First-principles data

Within LDA, HgMn3S2Se2 in R3m (remark: doubtful: it includes the strain energy of another functional's geometry) is found to have a formation energy of -0.08 eV per atom.
Within SevenNet-l3i5 (machine-learned potential), IrCo3Ag4Te8 in R-3m is found to have a formation energy of -0.05 eV per atom.
Within SCAN+rVV10, Sn3GePb10 in R3m is found to have a formation energy of 0.11 eV per atom.
Zn4S2SeTe in P4/mmm was studied in SevenNet-0 (machine-learned potential), where its formation energy equals -0.35 eV per atom.
ScBi2O4Cl in P4/mmm was studied in r²SCAN, where its formation energy equals -2.16 eV per atom.
P8Se11O in P1 was studied in r²SCAN (remark: doubtful: it includes the strain energy of another functional's geometry), where its formation energy equals -0.18 eV per atom.
Within LDA, Ir2Ta3 in P4/mmm (remark: doubtful: it includes the strain energy of another functional's geometry) is found to have a formation energy of -0.44 eV per atom.
Within HSE06, KBrI6 in R-3m (remark: doubtful: it includes the strain energy of another functional's geometry) is found to have a formation energy of -0.55 eV per atom.
Within PBEsol, SnNi2La2SiP2 in P4mm is found to have a formation energy of -0.88 eV per atom.
Within HSE06, Sn3In5AuCo3 in Cm is found to have a formation energy of 0.10 eV per atom.
Within r2SCAN+rVV10, CBrN in P4/nmm is found to have a formation energy of 0.39 eV per atom. Measurements on CBrN (Pmmn) find a formation enthalpy of 32.5 kcal/mol, or 0.47 eV/atom (298 K, alkaline hydrolysis calorimetry).
Within SevenNet-l3i5 (machine-learned potential), Ag3Pt3Ru2 in Pmm2 is found to have a formation energy of 0.27 eV per atom.
Within rMS-RPBEl, SnAg2Ca3 in P4/mmm is found to have a formation energy of -0.41 eV per atom.
Within SCAN, TaGeSb in P4/nmm (remark: doubtful: it includes the strain energy of another functional's geometry) is found to have a formation energy of -0.19 eV per atom.
Within SCAN+rVV10, PdK2F6 in Fm-3m is found to have a formation energy of -2.39 eV per atom. As measured, PdK2F6 (phase not stated) has a formation enthalpy of -2040 kJ/mol (298 K).
Within OFR2, Al2CoPd6 in Fmmm (remark: doubtful: it includes the strain energy of another functional's geometry) is found to have a formation energy of -0.51 eV per atom.
Al6Pt2Mo2Nb in Cm was studied in r2SCAN+SOC (remark: doubtful: it includes the strain energy of another functional's geometry), where its formation energy equals -0.37 eV per atom.
Zn4Ag4ScYSr2 in C2/m was studied in PBEsol, where its formation energy equals -0.29 eV per atom.
Sc4AlC2Pb in P-6m2 was studied in LDA (remark: doubtful: it includes the strain energy of another functional's geometry), where its formation energy equals -0.58 eV per atom.
BiGaO4 in Cmmm was studied in AM05 (remark: doubtful: it includes the strain energy of another functional's geometry), where its formation energy equals -1.14 eV per atom.
Within r²SCAN, Cd3SeTe2 in P-3m1 is found to have a formation energy of -0.46 eV per atom.
Within WC, GeSi5C2 in Pm (remark: doubtful: it includes the strain energy of another functional's geometry) is found to have a formation energy of 0.31 eV per atom.
Within r2SCAN-L, L12 Ga3Sc in Pm-3m (remark: doubtful: it includes the strain energy of another functional's geometry) is found to have a formation energy of -0.46 eV per atom.
Al6Ga2Rh in P-62m was studied in SCAN (remark: doubtful: it includes the strain energy of another functional's geometry), where its formation energy equals -0.35 eV per atom.